Simulation summary

GaAs [F-43m, no. 216], ordered Bi-for-As substitution (1 per 8 As sites), neutral Ga8As7Bi supercell, space group F-43m, (111)[11-2] shear, all other stress components relaxed / HSE06 on r²SCAN geometries (remark: not checked against measurements; a rough estimate, from a coarse k-mesh; earlier instabilities weren't tested) / τ_ideal (est. at r2SCAN γ_peak): 5.43 GPa
ZnO [P63mc], wurtzite structure, under a constant hydrostatic tension of 2 GPa, in shear on (0001) along [1-100], other stresses relaxed, stress and strain counted from the hydrostatic state / RPBE (remark: not checked against measurements) / theoretical shear strength at the first true-stress peak: 8.62 GPa / engineering shear strain γ_m corresponding to the stress maximum: 35 %
Al3Sc [Pm-3m], L12 structure, in shear on (110) along [001], other stresses relaxed / DFT (r2SCAN) (remark: this method missed its lab check; in r2SCAN an instability sets in before the peak) / theoretical shear strength at the first true-stress peak: 17.2 GPa / normalized ideal shear strength τ_max/G: 0.198
InAs [F-43m], in shear on (111) along [-1-12], other stresses relaxed / DFT-PBEsol (remark: the same calculation in r2SCAN missed its lab check) / theoretical shear strength at the first true-stress peak: 5.87 GPa
WC [P-6m2], WC-type structure, in shear on (10-10) along [0001], other stresses relaxed / RPBE (remark: the same calculation in r2SCAN missed its lab check) / theoretical shear strength at the first true-stress peak: 31.1 GPa
BeSe [F-43m], in shear on (111) along [1-10], other stresses relaxed / RPBE (remark: the same calculation in r2SCAN missed its lab check) / theoretical shear strength at the first true-stress peak: 9.64 GPa
InP [F-43m, no. 216], ordered Si-for-In substitution (1 per 8 In sites), neutral In7SiP8 supercell, space group F-43m, (111)[11-2] shear, all other stress components relaxed / DFT-PBEsol (remark: not checked against measurements; earlier instabilities weren't tested) / theoretical shear strength at the first true-stress peak: 2.90 GPa / engineering shear strain γ_m corresponding to the stress maximum: 31.5 % / Δτ_ideal/τ_ideal(pure host): -27.1 %
Ni3Sn4 [C2/m, no. 12], Ni3Sn4-type structure, axes b < c < a, β = 105°, in shear on (100) along [010], other stresses relaxed / DFT-PBEsol (remark: the same calculation in r2SCAN missed its lab check) / theoretical shear strength at the first true-stress peak: 9.51 GPa
NbC [Fm-3m, no. 225], pure shear stress on the (110) plane in the [1-10] direction / DFT-PBEsol (remark: the same calculation in r2SCAN missed its lab check; in r2SCAN an instability sets in before the peak) / theoretical shear strength at the first true-stress peak: 38.9 GPa
MoSi2 [P6222, no. 180], C40 structure, (0001)[01-10] shear, all other stress components relaxed / RPBE (remark: the same calculation in r2SCAN missed its lab check; treated as a metal, though r2SCAN gives it a small gap) / theoretical shear strength at the first true-stress peak: 23.5 GPa